Computed values

Within r2SCAN meta-GGA, MnNi$_3$Ga(010) surface [C2/c, No. 15] is found to have a γ$_{surf}$ of 2.03 J/m². The (100) surface of AgSnTe2 [P4/mmm] was studied in r2SCAN+rVV10, where its E$_{vac}$ − E$_F$ equals 4.78 eV. HgZn3Te4 [I-42m] was studied in r2SCAN+rVV10, where its calculated VBM–CBM gap equals 1.16 eV. Within DD-r2SCANH with spin-orbit coupling, orthorhombic CaZrO$_3$ [Pnma, No. 62] is found to have a DD-r²SCANH E$_g$(min. direct) − E$_g$(fundamental) of 0.00 eV. Within r2SCAN meta-GGA, CaAl$_2$O$_4$ [Cmcm, No. 63] is found to have a r2SCAN electronic dielectric constant of 3.35. Within r2SCAN meta-GGA, B2 ScMg(110) surface [Pm$\bar{3}$m, No. 221] is found to have a γ$_{surf}$ of 1.09 J/m². Within AMSET without the carriers' screening of phonons (r2SCAN's bands fitted to HSE06's, with spin-orbit coupling), Ag$_4$GeO$_4$ [P4$_2$/n, No. 86] is found to have a POP share of the total hole scattering rate at 600 K (pure crystal) of 94 %, a best-to-worst-axis S²σ ratio at 600 K from AMSET, at the hole concentration that maximises the best-axis S²σ of 1.4, a doping-optimised p-type AMSET power factor along the most favourable axis at 600 K of 6.2 μW/(cm K²), an electrical conductivity σ computed with AMSET for 10¹⁹ cm⁻³ hole doping at 600 K of 7 S/cm and an AMSET carrier mobility at a p-type doping level of 10¹⁹ cm⁻³ and T = 600 K of 4 cm2/V·s. Within r2SCAN meta-GGA, Na2ZnSi2O6 [C2/c] is found to have a formation energy of -2.53 eV/atom. Within HSE06 hybrid DFT, KSi$_6$O$_2$N$_7$ [Cm, No. 8] is found to have a calculated smallest direct gap of 5.97 eV, a mass per unit volume of 2.95 g/cm3 and an energy relative to competing phases of 1 meV atom⁻¹. Within HSE06 hybrid DFT, LiAgGeF6 [P-31c] is found to have a calculated VBM–CBM gap of 4.62 eV. Mn$_2$FeGe$_3$ [Cmmm, No. 65] was studied in r2SCAN meta-GGA, where its maximum local magnetic moment equals 2.44 Bohr magnetons, its volume magnetization μ$_{0M}$ equals 0.81 T, its Fermi-level spin polarization magnitude equals 6 % and its FM stabilisation energy against the most favourable competing order equals 8 meV per magnetic atom. Within r2SCANh, Sr3Ga2O6 [I4/mmm] is found to have a calculated smallest direct gap of 3.41 eV, a calculated energy gap including spin-orbit interaction of 2.66 eV, a mass per unit volume of 5.57 g/cm3 and an energy relative to competing phases of 16 meV atom⁻¹. Within r2SCAN meta-GGA, ThRu$_3$C(110) surface [Pm$\bar{3}$m, No. 221] is found to have an E$_{vac}$ − E$_F$ of 3.78 eV. Within r2SCAN+rVV10, HgSn$_3$SbAs [P2$_1$/m, No. 11] is found to have a formation energy of 0.03 eV/atom. EuGd3S4 [Pmmm] was studied in r2SCAN meta-GGA, where its total magnetic moment per atom equals 0.00 μ_B/atom. CaTa2N4 [Ama2] was studied in r2SCAN meta-GGA, where its r2SCAN electronic dielectric constant equals 9.21. Within r2SCAN meta-GGA, spinel MgCo$_2$O$_4$ is found to have a LTC in the direction of easiest heat flow at 300 K from the phonon Boltzmann equation at the r2SCAN level of 64.22 W/(m·K). ZnIn$_4$P$_4$S [R3m, No. 160] was studied in HSE06 hybrid DFT, where its n-type Fermi surface complexity factor N$_v$*K* from HSE06 equals 0.9, its effective mass m* of electrons along the axis of smallest mass from the HSE06 hybrid functional equals 0.12 m0, its maximum eigenvalue of the electron effective mass tensor at the HSE06 level equals 0.12 m0, its smallest HSE06-calculated vertical energy difference between the electron band and the next band near the CB edge equals 0.64 eV, its assured N$_v$*K* for electrons (HSE06) equals 0.9 and its assured HSE06 electron DOS effective mass equals 0.11 m0. GeSb$_3$Se$_6$ [R3, No. 146] was studied in r2SCAN meta-GGA, where its spectral bandwidth of optical hyperbolicity equals 0.00 eV, its chroma in the L*a*b* color space equals 2, its L* colour parameter equals 72, its a* equals -1, its CIELAB b* equals -2 and its lowest principal plasma energy equals 1.14 eV. Cd$_4$Te$_3$Se [P$\bar{4}$3m, No. 215] was studied in r2SCAN+rVV10, where its mass per unit volume equals 5.74 g/cm3, its energy relative to competing phases equals 11 meV atom⁻¹ and its cohesive energy per atom equals 2.50 eV/atom. NiV2Te2O10 [P-1] was studied in r2SCAN meta-GGA, where its lowest zone-centre optical mode frequency equals 100 1/cm. Within r2SCAN meta-GGA, K$_4$Fe$_2$O$_5$(001) surface [P2$_1$/c, No. 14] is found to have a γ$_{surf}$ of 0.36 J/m². Sc$_4$TeS$_2$ [Cmcm, No. 63] was studied in r2SCAN+rVV10, where its plasma frequency anisotropy ω$_p$,mid/ω$_p$,max along the principal axes equals 0.71, its flat-surface solar absorptance equals 45 %, its light transmittance τ$_v$ of a layer of thickness 10 nm under daylight illumination equals 37 %, its plasmonic figure of merit −ε′/ε″ at 633 nm equals 0.27, its R(633 nm) equals 55 % and its polarization-dependent reflectance difference (633 nm) equals 4 points. Within HSE06 hybrid DFT, AuInO2 [P63/mmc] is found to have a calculated VBM–CBM gap of 1.05 eV. Within r2SCAN meta-GGA, Sc$_3$SnB(100) surface [Pm$\bar{3}$m, No. 221] is found to have a γ$_{surf}$ of 1.42 J/m². Mg14GaBi [P-6m2] was studied in Meep, on r2SCAN, where its extinction ratio of the wire-grid polariser at a wavelength of 193 nm equals -2.0 dB and its TM transmittance of the wire-grid polarizer at 193 nm equals 30 %. Within an optimally tuned hybrid with spin-orbit coupling, Ag$_3$AsSe$_4$ [Pmn2$_1$, No. 31] is found to have a calculated VBM–CBM gap of 0.99 eV. W2CuAl5 [P-4m2] was studied in r2SCAN meta-GGA, where its total magnetic moment per atom equals 0.00 μ_B/atom. Within r2SCAN meta-GGA, La$_2$Zn$_5$Sn [Cmcm, No. 63] is found to have a mass per unit volume of 6.96 g/cm3, an energy relative to competing phases of 1 meV atom⁻¹, a cohesive energy per atom of 2.83 eV/atom and a DOS at the Fermi level of 0.47 per eV per atom. HgZn$_2$Se$_3$ [Cc, No. 9] (temperature: 300, mass of: Hg, mass: 65.4) was studied in Boltzmann equation in the hybrid HSE06, with Hg's mass set to 65.4, where its relative coherence contribution to the lattice thermal conductivity at 300 K (BTE, HSE06, mass of one element modified) equals 4.23 %, its 4ph share of the total scattering rate of heat-carrying phonons at 300 K (HSE06 phonon BTE, mass substitution on one element) equals 22.5 %, its 50% heat accumulation mean free path Λ$_{50}$ at 300 K from the Boltzmann transport equation (HSE06, mass substitution on one element) equals 106.2 nm, its κ$_{lat}$(300 K) along the a axis from the BTE with HSE06 force constants and mass substitution on one element equals 4.85 W/(m·K), its lattice thermal conductivity along the b axis at 300 K from the Boltzmann transport equation in HSE06 with the atomic mass of one element changed equals 4.38 W/(m·K) and its HSE06 phonon thermal conductivity in the c direction at 300 K from the Boltzmann transport equation with the mass of one atomic species changed equals 4.70 W/(m·K). Within Boltzmann equation in r2SCAN, delafossite CuScO2 [R-3m] is found to have a r2SCAN BTE coherent share of κ$_{lat}$ at 300 K of 0.66 %, a worst-direction phonon thermal conductivity k$_{ph}$ at 300 K (Boltzmann transport, r2SCAN) of 19.47 W/(m·K), a mean phonon Γ/ω at 300 K (r2SCAN BTE) of 1.56 % and an orientationally averaged κ$_{lat}$ at 300 K from r2SCAN of 22.9 W/(m·K). Within r2SCAN+rVV10, Sm$_2$Ga$_2$Te(01$\bar{1}$5) surface [R$\bar{3}$m, No. 166] is found to have a γ$_{surf}$ of 1.01 J/m².